Computed values

[r²SCAN+rVV10] amorphous B0.61Si0.28Zr0.11O1.7 (remark: a learned potential made the glass): Cahill minimum lattice thermal conductivity at room temperature = 0.87 W/(m·K), glass-limit thermal conductivity from Cahill's formula for T ≫ ΘD = 0.95 W/(m·K), longitudinal speed of sound = 4.46 km s⁻¹, transverse sound velocity = 2.57 km s⁻¹
[r²SCAN+rVV10] amorphous Sn42Si24Zr20In14 oxide (remark: a learned potential made the glass): Cahill minimum lattice thermal conductivity at room temperature = 0.96 W/(m·K), glass-limit thermal conductivity from Cahill's formula for T ≫ ΘD = 1.1 W/(m·K), longitudinal speed of sound = 5.25 km s⁻¹, transverse sound velocity = 2.67 km s⁻¹
[r²SCAN+rVV10] amorphous Zn79Sn21 oxide (remark: a learned potential made the glass): Cahill minimum lattice thermal conductivity at room temperature = 0.93 W/(m·K), glass-limit thermal conductivity from Cahill's formula for T ≫ ΘD = 1.0 W/(m·K), longitudinal speed of sound = 5.07 km s⁻¹, transverse sound velocity = 2.48 km s⁻¹
[r²SCAN+rVV10] amorphous hafnium aluminum oxynitride (Al/(Hf+Al) = 0.46, N/(N+O) = 0.44) (remark: a learned potential made the glass): Cahill minimum lattice thermal conductivity at room temperature = 1.1 W/(m·K), glass-limit thermal conductivity from Cahill's formula for T ≫ ΘD = 1.2 W/(m·K), longitudinal speed of sound = 5.57 km s⁻¹, transverse sound velocity = 2.94 km s⁻¹